When a Zn atom (bonded to 4 O; 4.00 Å from the defect) at an O vacancy (charge 0; the missing O was bonded to 2 In and 1 Ga; nearest metals Ga at 1.2 Å, In at 1.8 Å, In at 2.6 Å, Ga at 3.3 Å and Zn at 3.6 Å) in reduced-density amorphous InGaZnO4 (ρ = 5.53 g cm⁻³) is calculated with HSE06 on r²SCAN geometries (remark: such values missed their lab check; a learned potential made the glass), the ⁶⁷Zn NQCC (C_Q) is 35.9 MHz.

When a C atom (bonded to 2 H, C and Al; one of 3 alike) of intact adsorbed AlEt3 on Si(100)-(2×1) with every dimer capped by one OH and one H, the OH groups aligned on one side of the row (at a coverage of 0.85/nm²) is calculated with r²SCAN ΔSCF on r²SCAN+rVV10 geometries (remark: its lab check passed, but had no case like this), the C 1s BE (vs. E_vac of the adsorbate-free surface, one-point calibration to experiment) is 287.10 eV.

When Al at a Σ = 11 (332)[1-10] symmetric tilt GB in body-centred cubic Mo (area per solute atom of 0.93 nm²) is calculated with GGA-PBEsol (remark: only its sign in r2SCAN was checked against measurements), the Rice-Wang change in work of separation per solute atom, solute at its most stable site on either fracture surface (negative if embrittling) is -0.85 eV.

We ran r²SCAN+rVV10 on one CO2 molecule in amorphous SiO2 (at one cell's bottleneck, in a ring of 8 Si and 8 O atoms, centred 2.31 Å from the nearest atom of the undisturbed glass, closest contact C to O 2.62 Å, at the transition state) (remark: a learned potential made the glass) and found that its QTAIM charge of the molecule is -0.03 e, its internuclear distance of the longest bond in the molecule is 1.168 Å, its largest single-atom displacement of the glass network is 0.54 Å and its host strain energy is 0.40 eV.

We ran rev-vdW-DF2 on CH2C(O)CHC(CH2)O adsorbed on Ru(10-11) and found that its total net Bader charge summed over the adsorbate atoms is -1.16 e, its adsorption-induced work function change at a coverage of one adsorbate per 0.93 nm² is -0.47 eV and its maximum harmonic vibrational wavenumber of the adsorbate is 3111 cm⁻¹.

We ran r²SCAN+rVV10 on a free-standing HfO2 slab (parent phase: tetragonal P42/nmc, orientation: (110), cation layers: 4) (indexed to lattice parameters 3.6, 3.6 and 5.2 Å, clean slab with relaxed in-plane lattice vectors, no symmetry breaking allowed, areas of the bulk-truncated slab) (remark: not checked against measurements) and found that its energy of the parent bulk crystal relative to the bulk monoclinic (P21/c) phase is 127.8 meV per cation.

We ran r²SCAN on the Σ53 (6-41)[11-2] symmetric tilt grain boundary in fcc Rh (remark: this method missed its lab check) and found that its γ_GB is 1.498 J/m2 and its interfacial excess volume per unit area is 0.30 Å.

When Co(EtCp)2 adsorbed on Si-terminated CoSi2(111) is calculated with r²SCAN+rVV10//rev-vdW-DF2 (remark: the same calculation in rev-vdW-DF2 missed its lab check on binding energies), the ΔG_ads (harmonic approximation, 200 °C, 10 Pa) is -0.37 eV, the ΔG_ads (harmonic approximation, 300 °C, 10 Pa) is -0.06 eV and the ΔG_ads (harmonic approximation, 400 °C, 10 Pa) is 0.25 eV.

When the reaction Al(CH3)3(g) → Al(CH3)2* + CH3* (dissociative adsorption) at two bonded surface atoms (bare Ge and bare Ge) on Ge(110) with H termination away from the reaction site (A = 1.36 nm² per surface cell) is calculated with RPBE//r²SCAN+rVV10 (remark: r2SCAN+rVV10 missed its lab check on barriers; the saddle may be that of another motion), the E_a (relative to the adsorbed state) is 0.15 eV, the saddle-point energy relative to the separated reactants is 0.21 eV, the E_a,rev is 0.96 eV and the energetic span of the reaction path (largest rise from any state to a later one) is 0.21 eV.

We ran r²SCAN on an O atom (bonded to 1 In and 2 Zn; 3.47 Å from the defect) at an O vacancy holding one H (charge +1; as H on metal; the missing O was bonded to 1 In and 2 Ga; nearest metals Ga at 1.9 Å, Ga at 1.9 Å, In at 2.7 Å, Zn at 3.4 Å and In at 3.5 Å) in a-In–Ga–Zn–O with cation ratio In:Ga:Zn = 1:3:2 (remark: such values missed their lab check; a learned potential made the glass) and found that its ¹⁷O QCC (C_Q) is 6.14 MHz and its η_Q is 0.52.

When the F interstitial in 4H-SiC (most favourable atomic arrangement for each defect charge) is calculated with r²SCAN (remark: not checked against measurements), the (+/-) defect level above the top of the valence band is 0.51 eV, the d(E_T − E_V)/dp, +1/-1 level is -4 meV/GPa and the pressure coefficient of the (+1/-1) transition level relative to the conduction band, as depth below the CBM is 6 meV/GPa.

When layered hexagonal (held flat) ZnO with Mg on 66.7% of the cation sites (clamped to the wurtzite phase's (0001) plane at +2% biaxial strain, one quasi-random Mg32Zn16O48 cell) is calculated with GGA-PBEsol (remark: not checked against measurements), the energy above the wurtzite film is 37.7 meV per formula unit.